ZrPd9Te2 [P4/mmm] / DFT (r2SCAN) / reflectivity for light of wavelength 450 nm: 53 % / reflectivity for light of wavelength 550 nm: 57 % / reflectivity for light of wavelength 633 nm: 52 % / reflectivity for light of wavelength 650 nm: 52 %
MgAg3Zn4 [Immm] / DFT (r2SCAN) / NN Ag–Zn separation: 2.72 angstrom / d_NN(Zn–Zn): 2.73 angstrom / NN Mg–Ag separation: 2.80 angstrom
BaGd2S4 [Pnma] / r2SCAN+rVV10 / Ba 5p electron count per atom (filled states): 6.0 / DOS-weighted average of E − E_VBM over occupied Ba 5p states: -11.93 eV / Gd 5d electron count per atom (filled states): 1.8 / Gd 4f electron count per atom (filled states): 7.1 / DOS-weighted average of E − E_VBM over occupied Gd 4f states: -3.96 eV / S 3p electron count per atom (filled states): 4.9
Ti4CrSb2 [I4/mcm] / DFT (r2SCAN) / enthalpy of formation: -0.38 eV per atom
AgAu6In [Amm2] / DFT (r2SCAN) / DOS at E_F with SOC: 0.30 per eV per atom
CaYAl6 [Pmm2] / DFT (r2SCAN) / resistivity–mean free path product along the worst axis: 22.1 ×10⁻¹⁶ Ω m²
Cs4U3PuS8 [R-3m] / r2SCAN+rVV10 / Pu 5f electron count per atom (filled states): 5.4 / centroid of the occupied Pu 5f PDOS (E_F = 0): -1.09 eV / S 3p electron count per atom (filled states): 4.7 / centroid of the occupied S 3p PDOS (E_F = 0): -3.77 eV
C8H16N2O4 [P21/c] / r2SCAN+rVV10 / energy above the hull (EAH): 281 meV per atom / cohesive energy E_c: 4.27 eV per atom / density ρ: 1.44 g/cm^3
SrNi2P4 [Fddd] / DFT (r2SCAN) / incompressibility: 110 GPa
Eu2GeMoO8 [I-4] / DFT (r2SCAN) / Ge 4p electron count per atom (filled states): 1.0 / DOS-weighted average of E − E_VBM over occupied Ge 4p states: -3.51 eV / Mo 4d electron count per atom (filled states): 3.3 / DOS-weighted average of E − E_VBM over occupied Mo 4d states: -5.03 eV / O 2p electron count per atom (filled states): 4.8 / DOS-weighted average of E − E_VBM over occupied O 2p states: -2.56 eV
Sc4SiCBi [Cmcm] / DFT (r2SCAN) / magnitude of the Bi quadrupole coupling constant: 149 MHz / highest-frequency Bi NQR line: 24.7 MHz
Ba2Pt3CuGe4 [P-4m2] / DFT (r2SCAN) / principal EFG component V_zz at the Ba site: 2.33 ×10²¹ V/m² / asymmetry parameter η of the Ba EFG tensor: 0.43 / magnitude of the Ba quadrupole coupling constant: 13.3 MHz / highest-frequency Ba NQR line: 6.86 MHz / principal EFG component V_zz at the Cu site: 1.48 ×10²¹ V/m² / asymmetry parameter η of the Cu EFG tensor: 0.00
Y2Pd3Ge2 [C2/m] / DFT (r2SCAN) / Y 4d PDOS at E_F (states/eV/Y atom): 0.59 / Pd 4d PDOS at E_F (states/eV/Pd atom): 0.20 / Ge 4s PDOS at E_F (states/eV/Ge atom): 0.024 / Ge 4p PDOS at E_F (states/eV/Ge atom): 0.49
CsHo3Te5 [Pnma] / r2SCAN+rVV10 shifted to the HSE06 gap / refractive index n along [100] at λ = 589 nm: 3.18 / real part of the refractive index for E ∥ b at 589 nm: 3.19 / n (E ∥ c, λ = 589 nm): 3.08
CaMgAu4 [P6/mmm] / DFT (r2SCAN) / g(E_F): 0.32 per eV per atom
NpBrClF [R3m] / r2SCAN+rVV10 / E_VBM − E_VBM(opposite spin): 2.12 eV / E_CBM(opposite spin) − E_CBM: 0.79 eV